Simulation summary

Rh(100) slab with a single Cu-for-Rh substitution at 1.8 Å depth by r²SCAN+rVV10 on rescaled rev-vdW-DF2 geometries (remark: the same calculation in rev-vdW-DF2 missed its lab check on pure metals) -> substitution energy (Cu taken from solid Cu, Rh returned to solid Rh) 0.31 eV, segregation energy (from the like site 3.7 Å deep, negative if this site is favored) -0.08 eV